Simulation summary

With sX-LDA, we obtain for hexagonal Al2LaLi3 (space group P6/mmm, #191) (uniaxially strained by +1% along [11-20], zero transverse strain) a computed electronic band gap of 0.00 eV.
Calculations on Pb2SnTi3O9 (space group P4/mmm) with HSE yield a computed electronic band gap of 2.33 eV.
With HSE, we obtain for orthorhombic AgClH2O (space group Pmma, #51) (biaxial ε∥ = +1%, (001) plane) a computed electronic band gap of 2.96 eV.
With LDA, we obtain for wurtzite BP (space group P63mc) (+6.75% shear strain between [1-100] and [11-20]) (remark: doubtful: the gap is so narrow that the bands may be crossed or inverted) a computed electronic band gap of 0.06 eV. When unstrained BP (zinc blende, F-43m) is measured, the band gap is 2.0 eV.